single Mn adatom on the Ir(111) surface by r²SCAN+rVV10 → distance to the nearest Ir atom (at its lowest site) 2.53 Å, height above the clean surface's outermost atom (at its lowest site) 1.97 Å, Bader charge (at its lowest site) 0.83 e, magnitude of its Hirshfeld spin moment (at its lowest site) 4.43 μB, energy in the hcp hollow less that in the fcc hollow -0.050 eV